Compound & System & Method & Remark & Specific resistance of one spin channel alone (spin up) [fΩ m²] & Specific resistance of one spin channel alone (spin down) [fΩ m²] \\
\hline
NiAl (CsCl-type) Σ9[1-10](221) STGB with Mn on Al sites & solute coverage of 4.06 nm⁻² & LDA + Landauer transport & the same calculation in r2SCAN missed its lab check on pure metals' clean boundaries; a lower structure may exist; the functionals differ widely on the added resistance; what a magnetic solute adds depends strongly on the functional; may not be converged & 2.31 & 2.52 \\